Calculated properties

rev-vdW-DF2 predicts that a subsurface N interstitial at the Rh(211) stepped surface (the most weakly bound atom of an adsorbed layer of 9.9 N atoms/nm² (7 per cell), with the others left on the surface, most stable site 2.15 to 4.3 Å deep) (remark: metastable, as a structure with another adatom moved lies lower) has a largest shift in a host atom's position caused by all nitrogen atoms in the cell of 0.78 Å and an energy cost of the host-lattice distortion caused by all N atoms in the cell together of 4.47 eV.
G0W0@ωB97X-D3(BJ)//ωB97X-D3(BJ) gives gaseous Te(OH)(OMe) (name: hydroxo(methoxo)tellurium) a binding energy of occupied level 1, counted from the highest, with levels of like energy grouped of 8.3 eV.